{"compound": "V2Pt3SSe9", "space_group": "P3m1", "method": "PBE+D3(BJ)", "magnetic moment [Bohr magnetons per atom]": 0.17}
{"compound": "Cu2In2HfSnO8", "space_group": "Imm2", "method": "r2SCAN meta-GGA", "magnetic moment [Bohr magnetons per atom]": 0.02}
{"compound": "NiCu", "space_group": "Pmmn", "method": "DFT-LDA", "magnetic moment [Bohr magnetons per atom]": 0.08}
{"compound": "Ba2VNbO6", "space_group": "P4/mmm", "method": "DFT (PBE)", "magnetic moment [Bohr magnetons per atom]": 0.16}
{"compound": "breathing pyrochlore CuInCr4S8", "method": "DFT (PBE)", "magnetic moment [Bohr magnetons per atom]": 0.86}
{"compound": "K4Mn3ZnF12", "space_group": "Im-3m", "method": "r2SCAN meta-GGA", "magnetic moment [Bohr magnetons per atom]": 0.25}
{"compound": "MnS", "space_group": "I-4m2", "system": "+2% biaxial strain in the (001) plane", "method": "HSE06 hybrid DFT", "magnetic moment [Bohr magnetons per atom]": 0.00}
{"compound": "WFe", "space_group": "Cmmm", "system": "+2% uniaxial strain along [001]", "method": "revPBE", "magnetic moment [Bohr magnetons per atom]": 0.00}
{"compound": "Fe2Si", "space_group": "P63/mmc", "system": "at 6 GPa", "method": "DFT (PBE)", "magnetic moment [Bohr magnetons per atom]": 1.10}
{"compound": "MnFeSe2", "space_group": "P-3m1", "method": "optB88-vdW", "magnetic moment [Bohr magnetons per atom]": 1.24}
{"compound": "L12 Fe3Ga", "space_group": "Pm-3m", "system": "-0.75% biaxial strain in the (001) plane", "method": "DFT (PBE)", "magnetic moment [Bohr magnetons per atom]": 1.72}
{"compound": "GdFeGa2", "space_group": "Cmmm", "method": "DFT (PBE)", "magnetic moment [Bohr magnetons per atom]": 2.20}
{"compound": "YNiF6", "space_group": "P42/mcm", "method": "r2SCAN meta-GGA", "magnetic moment [Bohr magnetons per atom]": 0.38}
{"compound": "Hf2Nb2CrN5", "space_group": "I4/mmm", "system": "-2.4% biaxial strain in the (001) plane", "method": "r2SCAN meta-GGA", "magnetic moment [Bohr magnetons per atom]": 0.27}
{"compound": "Fe3NiN", "space_group": "Pm-3m", "method": "DFT (PBE)", "magnetic moment [Bohr magnetons per atom]": 1.60, "lab value": "saturation moment per atom = 1.44 μB"}
{"compound": "K2CuF4", "space_group": "I4/mmm", "method": "HSEsol", "remark": "not the ground state", "magnetic moment [Bohr magnetons per atom]": 0.00}